{"formula": "CrPdO4", "sg": "Cmmm, no. 65", "case": "spin spiral, turn angle 120°", "xc": "LDA", "average DOS within approximately ±0.4 eV of the Fermi level [states/eV per atom]": 0.444, "max. atomic spin moment m_s [Bohr magnetons]": 1.230}
{"formula": "NaInAs", "sg": "C2/m", "case": "+0.5% biaxial strain in the (001) plane", "xc": "PBEsol", "mean atomic volume [Å³/atom]": 24.6}
{"formula": "Al3In2PAs4", "sg": "Imm2, no. 44", "case": "under biaxial strain of +1% in the (001) plane", "xc": "PBEsol", "remark": "doubtful", "mean clamped-ion dielectric constant": 11.12, "static refractive index n(0) averaged over directions": 3.335}
{"formula": "Sr2In", "sg": "P-62m", "xc": "PBEsol", "mean atomic volume [Å³/atom]": 38.5}
{"formula": "In2CuAg2", "sg": "I4/mmm, no. 139", "xc": "RPA@r2SCAN", "E_f [eV per atom]": 0.05}
{"formula": "AlLa2Si", "sg": "Amm2, no. 38", "case": "(010) biaxial strain, ε_∥ = -4.5%, ε_⊥ = 0", "xc": "optB88-vdW", "calculated electronic band gap [eV]": 0.00}
{"formula": "GaCo3Fe2", "sg": "C2/m, no. 12", "xc": "HSE06", "magnetic moment [μ_B/atom]": 1.95}
{"formula": "InAlB8P6Sb4", "sg": "Pm, no. 6", "xc": "HSE06", "calculated minimum direct band gap [eV]": 0.878}